Simulation summary

## HoMn2O5 (space group Pbam)
r2SCAN+U results
11 component of the elastic stiffness tensor in Voigt notation: 211 GPa
12 component of the elastic stiffness tensor in Voigt notation: 114 GPa
13 component of the elastic stiffness tensor in Voigt notation: 124 GPa
22 component of the elastic stiffness tensor in Voigt notation: 375 GPa
23 component of the elastic stiffness tensor in Voigt notation: 123 GPa
33 component of the elastic stiffness tensor in Voigt notation: 377 GPa

## Ti3Fe4Zn (space group P4/mmm)
r2SCAN meta-GGA results
11 component of the elastic stiffness tensor in Voigt notation: 185 GPa
12 component of the elastic stiffness tensor in Voigt notation: 105 GPa
13 component of the elastic stiffness tensor in Voigt notation: 78.2 GPa
33 component of the elastic stiffness tensor in Voigt notation: 187 GPa
44 component of the elastic stiffness tensor in Voigt notation: 54.9 GPa
66 component of the elastic stiffness tensor in Voigt notation: 77.0 GPa

## C14H15BrO (space group P21)
r2SCAN+rVV10 results
46 component of the elastic stiffness tensor in Voigt notation: -0.4 GPa

## silicon oxide phosphate (Si5O(PO4)6) (space group R-3)
r2SCAN meta-GGA results
15 component of the elastic stiffness tensor in Voigt notation: 6.4 GPa

## CaYPd6 (space group P4/mmm)
r2SCAN meta-GGA results
11 component of the elastic stiffness tensor in Voigt notation: 147 GPa
12 component of the elastic stiffness tensor in Voigt notation: 108 GPa
13 component of the elastic stiffness tensor in Voigt notation: 106 GPa
33 component of the elastic stiffness tensor in Voigt notation: 146 GPa
44 component of the elastic stiffness tensor in Voigt notation: 61.4 GPa
66 component of the elastic stiffness tensor in Voigt notation: 60.9 GPa

## Lu11Y5O24 (space group P1)
r2SCAN meta-GGA results
44 component of the elastic stiffness tensor in Voigt notation: 73.5 GPa
55 component of the elastic stiffness tensor in Voigt notation: 67.5 GPa
66 component of the elastic stiffness tensor in Voigt notation: 67.8 GPa
14 component of the elastic stiffness tensor in Voigt notation: -0.4 GPa
15 component of the elastic stiffness tensor in Voigt notation: 0.0 GPa
16 component of the elastic stiffness tensor in Voigt notation: -0.2 GPa

## Ag5Zn2Ga2 (space group P-1)
r2SCAN meta-GGA results
24 component of the elastic stiffness tensor in Voigt notation: 5.7 GPa
25 component of the elastic stiffness tensor in Voigt notation: 3.9 GPa
26 component of the elastic stiffness tensor in Voigt notation: -8.4 GPa
34 component of the elastic stiffness tensor in Voigt notation: 2.8 GPa
35 component of the elastic stiffness tensor in Voigt notation: 3.1 GPa
36 component of the elastic stiffness tensor in Voigt notation: -6.2 GPa

## Sr3P4 (space group Fdd2)
r2SCAN+rVV10 results
44 component of the elastic stiffness tensor in Voigt notation: 31.9 GPa
55 component of the elastic stiffness tensor in Voigt notation: 27.9 GPa
66 component of the elastic stiffness tensor in Voigt notation: 33.2 GPa

## YMg3Ni8 (space group R3m)
r2SCAN meta-GGA results
11 component of the elastic stiffness tensor in Voigt notation: 225 GPa
12 component of the elastic stiffness tensor in Voigt notation: 95.2 GPa
13 component of the elastic stiffness tensor in Voigt notation: 87.7 GPa
33 component of the elastic stiffness tensor in Voigt notation: 225 GPa
44 component of the elastic stiffness tensor in Voigt notation: 58.9 GPa
14 component of the elastic stiffness tensor in Voigt notation: -10.8 GPa

## Ba2NiRhBi4 (space group Amm2)
r2SCAN+rVV10 results
44 component of the elastic stiffness tensor in Voigt notation: 25.8 GPa
55 component of the elastic stiffness tensor in Voigt notation: 22.1 GPa
66 component of the elastic stiffness tensor in Voigt notation: 25.3 GPa

## Sr4ZnGa2 (space group I4/mmm)
r2SCAN meta-GGA results
11 component of the elastic stiffness tensor in Voigt notation: 50.4 GPa
12 component of the elastic stiffness tensor in Voigt notation: 18.0 GPa
13 component of the elastic stiffness tensor in Voigt notation: 12.7 GPa
33 component of the elastic stiffness tensor in Voigt notation: 48.8 GPa
44 component of the elastic stiffness tensor in Voigt notation: 19.2 GPa
66 component of the elastic stiffness tensor in Voigt notation: 17.6 GPa

## SiAsS3 (space group C2/m)
r2SCAN+rVV10 results
11 component of the elastic stiffness tensor in Voigt notation: 29.2 GPa
12 component of the elastic stiffness tensor in Voigt notation: 5.6 GPa
13 component of the elastic stiffness tensor in Voigt notation: 10.7 GPa
22 component of the elastic stiffness tensor in Voigt notation: 146 GPa
23 component of the elastic stiffness tensor in Voigt notation: 13.7 GPa
33 component of the elastic stiffness tensor in Voigt notation: 27.5 GPa

## ZnIn (space group P6_3/mmc)
r2SCAN meta-GGA results
11 component of the elastic stiffness tensor in Voigt notation: 73.0 GPa
12 component of the elastic stiffness tensor in Voigt notation: 55.9 GPa
13 component of the elastic stiffness tensor in Voigt notation: 30.7 GPa
33 component of the elastic stiffness tensor in Voigt notation: 118 GPa
44 component of the elastic stiffness tensor in Voigt notation: 33.6 GPa

## AlNSBr3 (space group P21/c)
r2SCAN+rVV10 results
44 component of the elastic stiffness tensor in Voigt notation: 8.6 GPa
55 component of the elastic stiffness tensor in Voigt notation: 9.2 GPa
66 component of the elastic stiffness tensor in Voigt notation: 7.5 GPa
15 component of the elastic stiffness tensor in Voigt notation: -2.6 GPa
25 component of the elastic stiffness tensor in Voigt notation: -2.9 GPa
35 component of the elastic stiffness tensor in Voigt notation: -1.5 GPa

## Mn2O(PO4) (space group C2/c)
r2SCAN+U results
44 component of the elastic stiffness tensor in Voigt notation: 73.2 GPa
55 component of the elastic stiffness tensor in Voigt notation: 75.7 GPa
66 component of the elastic stiffness tensor in Voigt notation: 72.5 GPa
15 component of the elastic stiffness tensor in Voigt notation: -18.6 GPa
25 component of the elastic stiffness tensor in Voigt notation: -0.4 GPa
35 component of the elastic stiffness tensor in Voigt notation: -25.0 GPa

## MgZr5P6 (space group C2/m)
r2SCAN meta-GGA results
11 component of the elastic stiffness tensor in Voigt notation: 228 GPa
12 component of the elastic stiffness tensor in Voigt notation: 64.6 GPa
13 component of the elastic stiffness tensor in Voigt notation: 89.6 GPa
22 component of the elastic stiffness tensor in Voigt notation: 227 GPa
23 component of the elastic stiffness tensor in Voigt notation: 92.9 GPa
33 component of the elastic stiffness tensor in Voigt notation: 201 GPa